First-principles data

Formula; Space group; System; lab value; Method; Magnetic moment [μB per atom]
MnFe2; P-3m1; -; -; DFT-PBEsol; 1.67
K6MnCl8; Fm-3m; -; -; DFT-PBEsol; 0.33
Be₆MnFeCo₂Zn₆; I4̄2m; -; -; DFT (LDA); 0.21
FeW₃(110) surface; Fm3̄m; film thickness 8.7 Å; -; DFT-PBEsol; 0.41
iron (Fe); -; (110) thin film, ≈10 Å thick, Fe → Ru substitution at the outermost Fe sites; -; DFT-PBE; 1.49
SrCoO2; P3121; -; -; DFT-r2SCAN; 0.75
monoclinic Cr₃Te₄(110) surface; -; film thickness 11.2 Å; -; DFT-HSE06; 1.43
CoS2; Pa-3; (001) surface, 5.4 Å film; -; DFT-PBE; 0.33
B20 manganese monosilicide(001) surface; -; film thickness 8.9 Å; -; DFT (LDA); 0.73
iron(II) tantalate (FeTa₂O₆); P4₂/mnm; (100)-oriented surface, film thickness 4.8 Å; -; DFT-r2SCAN; 0.44
Cu₂MnSn; Cmcm; -; Cu2MnSn (Heusler, Fm-3m): saturation moment per atom = 1.03 μB (0 K); WC; 0.81
CdMnS₂; Pmn2₁; -; -; DFT-PBEsol; 1.25